## Ca2Ni4ZnP3 (P-4m2), neutral P vacancy (5-fold site), 30-atom cell, from the pure elements
r2SCAN meta-GGA results
defect formation energy: 3.3 eV

## CdMn2Br6 (P-31m), sheet, 1 layer
r²SCAN+rVV10 results
⟨dNN⟩: 2.699 Å
thickness t measured between outermost atomic centres: 3.066 Å
lattice parameter along the a axis: 6.730 Å

## TiNbO4 (titanium niobium oxide) (Pmma), (100) facet, t_film = 7.8 Å
r²SCAN+D3(BJ) results
net spin moment: 0.2 μB per atom

## Nb5WC3 (niobium tungsten carbide) (P3m1), Nb_W⁰ defect, relative to the pure elements, supercell of 36 atoms
r²SCAN+SOC results
remark: doubtful: it includes the strain energy of another functional's geometry
defect formation energy: -0.9 eV